r2SCAN+rVV10 predicts that the reaction Hf(MeCp)2Me2 → C14H19Hf* + H* (by C-H scission; Hf(MeCp)2Me2 = dimethylbis(methylcyclopentadienyl)hafnium) at a full inhibitor layer of acetylacetone (enol) (bound by Hacac → C5H7O2* + ½ H2; 2.7 per nm²) on clean W(110) (cell footprint 1.48 nm²) (remark: not checked against measurements; a product has no bond to the surface, and might desorb) has a reaction energy before product desorption, relative to the separated reactants of 0.31 eV. optB88-vdW//r2SCAN+rVV10 predicts that the reaction MoF6 → MoF5* + F* on TiN(111) slab with NH groups filling all the positions that would continue the N sublattice (cell footprint 0.93 nm²) (remark: not checked against measurements) has an energy change from isolated reactants to adsorbed products, surface annealed of -1.32 eV.